DFT results

Formula; System; Functional; Shortest bond length O-Ge [Å]; Longest bond length O-Ge [Å]
fluorinated rutile GeO2(110), with 5.6 terminal F and 5.6 bridging F per nm²; "surface O atom (bonded to 3 Ge; 1.8 Å below the surface's top heavy atom; one of 12 alike)"; r2SCAN+rVV10; 1.86; 1.91